Computed values

Task: estimate the r²SCANh result for cubic strontium titanate (remark: the highest polar mode's).
Answer: frequency of the q = 0 transverse optical mode 542 cm⁻¹

Task: estimate the r²SCAN+D3 result for rock-salt ytterbium monosulfide.
Answer: frequency of the q = 0 transverse optical mode 237 cm⁻¹
Measurements on it find a zone-centre TO phonon of 199 cm⁻¹ (IR).

Q: What does DFT-r2SCAN give for chalcopyrite cadmium silicon phosphide (remark: the highest polar mode's)?
A: The frequency of the q = 0 transverse optical mode is 477 cm⁻¹.

Task: estimate the RPBE result for GaP (gallium phosphide).
Answer: frequency of the q = 0 transverse optical mode 336 cm⁻¹
As measured, GaP (F-43m) has a zone-centre TO phonon of 366.3 cm⁻¹.

Task: estimate the revPBE result for rock-salt SrS (Fm-3m).
Answer: frequency of the q = 0 transverse optical mode 162 cm⁻¹
As measured, SrS (Fm-3m) has a zone-centre TO phonon of 185 cm⁻¹.

Q: What does r²SCAN+D3 give for zinc-blende copper(I) chloride?
A: The frequency of the q = 0 transverse optical mode is 168 cm⁻¹.
As measured, CuCl (F-43m) has a zone-centre TO phonon of 156 cm⁻¹.

Q: What does B3LYP give for zinc-blende boron nitride?
A: The frequency of the q = 0 transverse optical mode is 1052 cm⁻¹.
Experimentally, BN (F-43m) has a zone-centre TO phonon of 1056 cm⁻¹ (cubic, polycrystal, 300 K, Raman).

Task: estimate the PBE+D3 result for kyawthuite (bismuth antimonate) (remark: the highest polar mode's).
Answer: frequency of the q = 0 transverse optical mode 662 cm⁻¹

Q: What does BLYP give for wolframite-type manganese tungstate (remark: the highest polar mode's)?
A: The frequency of the q = 0 transverse optical mode is 766 cm⁻¹.

Task: estimate the revPBE result for rock-salt europium telluride.
Answer: frequency of the q = 0 transverse optical mode 101 cm⁻¹
In the lab, it shows a zone-centre TO phonon of 111.7 cm⁻¹ (2 K, IR measurements).

Q: What does BEEF-vdW give for PbF2 (lead fluoride) (Fm-3m)?
A: The frequency of the q = 0 transverse optical mode is 91.2 cm⁻¹.
Experimentally, it has a zone-centre TO phonon of 102 cm⁻¹ (fluorite, 298 K).

Q: What does HSE06+D3 give for cubic barium zirconate (Pm-3m) (remark: the highest polar mode's)?
A: The frequency of the q = 0 transverse optical mode is 526 cm⁻¹.

Task: estimate the revPBE+D3 result for scheelite-type CaMoO4 (I41/a) (remark: the highest polar mode's).
Answer: frequency of the q = 0 transverse optical mode 781 cm⁻¹

Task: estimate the DFT-HSE06 result for NaCl-type silver fluoride.
Answer: frequency of the q = 0 transverse optical mode 158 cm⁻¹
In experiments on it, the zone-centre TO phonon is 5.1 THz (NaCl structure).

Task: estimate the r²SCAN+D3 result for tetragonal yttrium phosphate (remark: the highest polar mode's).
Answer: frequency of the q = 0 transverse optical mode 1064 cm⁻¹

Q: What does RPBE give for Li2GeO3 (lithium metagermanate) (Cmc2_1) (remark: the highest polar mode's)?
A: The frequency of the q = 0 transverse optical mode is 750 cm⁻¹.

Task: estimate the PBEsol+U, on the crystal relaxed again in that, with a U of 6.2 eV on Ni and 6.2 eV on W result for monoclinic nickel tungstate (remark: the highest polar mode's).
Answer: frequency of the q = 0 transverse optical mode 845 cm⁻¹

Task: estimate the DFT-PBE result for ilmenite nickel titanate (remark: the highest polar mode's).
Answer: frequency of the q = 0 transverse optical mode 633 cm⁻¹

Q: What does B3LYP give for TbMnO3 (terbium manganite) (Pnma) (remark: the highest polar mode's)?
A: The frequency of the q = 0 transverse optical mode is 570 cm⁻¹.

Q: What does DFT-PBEsol give for rock-salt MnO (Fm-3m) (remark: the mean of the levels into which its lower symmetry splits it)?
A: The frequency of the q = 0 transverse optical mode is 106 cm⁻¹.
In experiments on it, the zone-centre TO phonon is 262 cm⁻¹ (infrared reflectivity oscillator fit).

Q: What does PET-OMAD, harmonic, on a structure that the potential relaxed and DFT didn't give for B1 rubidium chloride?
A: The frequency of the q = 0 transverse optical mode is 111 cm⁻¹.
In the lab, it shows a zone-centre TO phonon of 116 cm⁻¹ (infrared reflectivity oscillator fit).

Q: What does r²SCAN-L give for B1 sodium bromide?
A: The frequency of the q = 0 transverse optical mode is 140 cm⁻¹.
In the lab, it shows a zone-centre TO phonon of 134 cm⁻¹ (infrared reflectivity oscillator fit).

Q: What does r²SCAN-L give for parascandolaite (potassium magnesium fluoride) (remark: the highest polar mode's)?
A: The frequency of the q = 0 transverse optical mode is 473 cm⁻¹.

Task: estimate the MS2 result for antifluorite magnesium silicide.
Answer: frequency of the q = 0 transverse optical mode 284 cm⁻¹
Measurements on it find a zone-centre TO phonon of 267 cm⁻¹ (fluorite, infrared-active F1u mode).

Q: What does HSEsol give for scheelite-type barium molybdate (remark: the highest polar mode's)?
A: The frequency of the q = 0 transverse optical mode is 841 cm⁻¹.

Task: estimate the r²SCAN+rVV10 result for rock-salt niobium carbide.
Answer: frequency of the q = 0 transverse optical mode 519 cm⁻¹
When it is measured, the zone-centre TO phonon is 17 THz, or 567 cm⁻¹ (zone-centre optical mode, TO and LO not distinguished).

Q: What does r²SCAN+rVV10 give for AlN (aluminum nitride) (F-43m)?
A: The frequency of the q = 0 transverse optical mode is 667 cm⁻¹.
Measurements on AlN (F-43m) find a zone-centre TO phonon of 655 cm⁻¹ (zincblende).

Q: What does DFT-HSE06 give for Li2ZrF6 (P-31m) (remark: the highest polar mode's)?
A: The frequency of the q = 0 transverse optical mode is 491 cm⁻¹.

Q: What does r²SCAN+D3 give for CdI2-type zirconium diselenide (remark: the highest polar mode's)?
A: The frequency of the q = 0 transverse optical mode is 252 cm⁻¹.

Task: estimate the DFT-HSE06 result for wolframite-type magnesium tungstate (P2/c) (remark: the highest polar mode's).
Answer: frequency of the q = 0 transverse optical mode 896 cm⁻¹

Q: What does r²SCAN+rVV10 give for 1T-zirconium disulfide (P-3m1) (remark: the highest polar mode's)?
A: The frequency of the q = 0 transverse optical mode is 328 cm⁻¹.

Task: estimate the r²SCAN-L result for TiN (titanium nitride).
Answer: frequency of the q = 0 transverse optical mode 518 cm⁻¹